Simulation summary

## Heusler FeCo₂Ge, Re_Fe center, on 1 of 8 sublattice sites
r²SCAN results
remark: doubtful: it includes the strain energy of another functional's geometry
ΔE_sub: 1.6 eV